HSE06@PBE run on tetragonal SiS2 (space group I-42d), (110) surface, 8.0 Å film finished: calculated energy gap = 3.47 eV
GGA-PBEsol run on AsGa6P5 (space group C2) finished: electron band mass = 0.09 mₑ
GGA-PBEsol run on ordered Al0.25In0.75N (space group Pm-3m) finished: calculated energy gap = 0.33 eV
GGA-PBE run on BiIn, (100) slab, thickness ≈ 12 Å, Sb substituted for the outermost Bi (remark: doubtful) finished: density of states within about 0.2 eV of the Fermi energy = 0.423 states/eV per atom